Calculated properties

- TiMg$_2$GeO$_6$ in R3, neutral Ti-on-Ge antisite defect (Ti$_{Ge}$), supercell size: 40 atoms, reference: pure elements: DFT (r2SCAN) (remark: doubtful: it includes the strain energy of another functional's geometry) formation energy -4.69 eV
- SnSiGe$_2$ in R3m, substitutional B impurity at the Si site (B$_{Si}$) (site 2 of 2), 1 in every 8 substituted: DFT (PBEsol) density of states within about 0.4 eV of the Fermi level 0.101 states/eV per atom
- Bi$_3$SbTe$_6$, neutral Sb-on-Bi antisite defect (Sb$_{Bi}$) (site 2 of 3) in a sheet, supercell size: 20 atoms, reference: pure elements: DFT (PBE) formation energy 0.27 eV
- Sn$_2$MgO$_4$ in Imma, neutral Sn-on-Mg antisite defect (Sn$_{Mg}$), calculated in a cell of 28 atoms: DFT (PBEsol) theoretical widest gap near the Fermi level 0.851 eV, theoretical gap between filled and empty levels 0.851 eV
- InAlPO$_5$ in P1: DFT (r2SCAN) electron effective mass 1.10 electron masses
- AlInSb$_2$ in R3m, (11$\bar{2}$0) surface, 9.0 Å thick film: PW91 (remark: doubtful: it includes the strain energy of another functional's geometry) surface energy 0.42 J/m²
- VLi$_6$Br$_7$Cl in I4mm: DFT (r2SCAN) (remark: doubtful) electron effective mass 1.32 electron masses
- NbTi in Cmmm: DFT (PBE) lattice constant a 3.271 Å, lattice constant b 4.634 Å, lattice constant c 4.642 Å
- MgZnO2 in R-3m, (10-10) surface, 4.3 Å film: PBE0@PBE electron affinity 2.62 eV
- Cd$_3$Os$_4$Si$_3$ in C2/m: PET-MAD-S 1.6 (machine-learned potential) lowest optical phonon at the zone centre (negative if imaginary) 64.17 cm⁻¹
- Ge$_5$Si in Imm2, (010) surface, 6.0 Å thick hydrogen-passivated film: DFT (r2SCAN) theoretical band gap 1.67 eV
- Ga$_{12}$TeS$_5$Se$_6$ in P31m: PET-OMAD-S+D3(BJ) (machine-learned potential) formation energy -0.57 eV per atom
- eta-Sn$_4$Au in Ccce: DFT (PBE) formation energy -0.07 eV per atom; vs experimental value: Sn4Au (phase not stated): formation enthalpy = -9.25 kcal/mol (298.15 K)
- InMo$_3$Te$_3$ in P6$_3$/m, (0001) surface, 6.9 Å thick film: DFT (PBE) theoretical band gap 0.00 eV; vs experimental value: bulk InMo3Te3 (P63/m): band gap = 0 eV (a metal, no gap)
- In$_4$Pd in Ccce: DFT (PBE) density of states within about 0.4 eV of the Fermi level 0.489 states/eV per atom
- HfBaCCl in R3m: PET-OMat-S (machine-learned potential) formation energy -0.86 eV per atom